[DFT-r2SCAN] Ta2Si (space group I4/mcm), Be substituting for Si, 1 in 8: DOS within ~0.4 eV of EF = 0.522 states/eV per atom